First-principles data

When interstitial Cu at the Σ13 (510)[001] symmetric tilt grain boundary in diamond-cubic Si (charge 0, one solute atom per 1.51 nm²) is calculated with DD-PBE0 (remark: not checked against measurements; its electronic state is unsure), the segregation energy from an interstitial site in bulk Si (negative if bound) (most stable site) is -0.46 eV.